{"formula": "single Ag adatom on Si(100)-(2×1):Cl (1 Cl per Si dimer atom)", "xc": "r²SCAN+rVV10", "remark": "may depend on the cell and k-mesh", "shortest adatom–Si bond length at the global-minimum site [Å]": 2.84, "Δz from the clean surface's topmost atom, at the most stable binding site [Å]": -1.14, "QTAIM (Bader) charge at the minimum-energy site [e]": 0.47, "adatom spin moment magnitude (Hirshfeld) at the preferred adsorption site [μB]": 0.00}
{"formula": "a single Cu adatom on Cu(111) with Si in a quarter of its top layer", "xc": "r²SCAN+rVV10", "remark": "the added element's arrangement is assumed", "shortest adatom–Si bond length at the global-minimum site [Å]": 2.24, "Δz from the clean surface's topmost atom, at the most stable binding site [Å]": 1.70, "QTAIM (Bader) charge at the minimum-energy site [e]": -0.06, "adatom spin moment magnitude (Hirshfeld) at the preferred adsorption site [μB]": 0.00}
{"formula": "single Rh adatom on bare CoSi2(111), ending in a Si-Co-Si trilayer", "xc": "r²SCAN+rVV10", "minimum adatom–Si distance at the TS of the lowest-barrier hop [Å]": 2.33, "vertical distance above the clean surface's outermost atom at the saddle of the minimum-barrier hop [Å]": 1.45, "Bader charge at the transition state for the most favourable hop [e]": -0.49, "size of the adatom's Hirshfeld spin moment at the activated state of the easiest hop [μB]": 0.56}
{"formula": "a single W adatom on Ta(110) with Si in a quarter of its top layer", "xc": "r²SCAN+rVV10", "remark": "the adatom is metastable, as it's lower once it enters or rearranges the surface; the added element's arrangement is assumed", "shortest adatom–Si bond length at the global-minimum site [Å]": 2.42, "Δz from the clean surface's topmost atom, at the most stable binding site [Å]": 1.33, "QTAIM (Bader) charge at the minimum-energy site [e]": -0.66, "adatom spin moment magnitude (Hirshfeld) at the preferred adsorption site [μB]": 0.00}
{"formula": "Ir/Ir(111), single adatom at an A-type step with alternating Ir and Si edge atoms", "xc": "r²SCAN+rVV10", "remark": "the added element's arrangement is assumed", "closest Si contact distance at the base of the step [Å]": 2.35, "Bader charge at the foot of the step [e]": -0.48, "magnitude of the Hirshfeld-partitioned spin moment at the step foot [μB]": 0.00}
{"formula": "Mo self-adatom on Mo(110) with 25 at.% Si in the outermost layer", "xc": "r²SCAN+rVV10", "remark": "the added element's arrangement is assumed", "shortest adatom–Si bond length at the global-minimum site [Å]": 2.40, "Δz from the clean surface's topmost atom, at the most stable binding site [Å]": 1.42, "QTAIM (Bader) charge at the minimum-energy site [e]": -0.18, "adatom spin moment magnitude (Hirshfeld) at the preferred adsorption site [μB]": 0.00}
{"formula": "single Ru adatom on bare C54-TiSi2(001)", "xc": "r²SCAN+rVV10", "remark": "probably depends on the cell's size; the thin slab distorts; the surface is metastable, as it has a lower form", "minimum adatom–Si distance at the TS of the lowest-barrier hop [Å]": 2.19, "vertical distance above the clean surface's outermost atom at the saddle of the minimum-barrier hop [Å]": 1.41, "Bader charge at the transition state for the most favourable hop [e]": -1.01, "size of the adatom's Hirshfeld spin moment at the activated state of the easiest hop [μB]": 0.00}
{"formula": "a single F adatom on bare NiSi(010), in the setting Pnma, whose b is the shortest axis", "xc": "r²SCAN+rVV10", "remark": "probably depends on the cell's size; the thin slab distorts; the surface is metastable, as it has a lower form", "shortest adatom–Si bond length at the global-minimum site [Å]": 1.61, "Δz from the clean surface's topmost atom, at the most stable binding site [Å]": 1.57, "QTAIM (Bader) charge at the minimum-energy site [e]": -0.89, "adatom spin moment magnitude (Hirshfeld) at the preferred adsorption site [μB]": 0.00}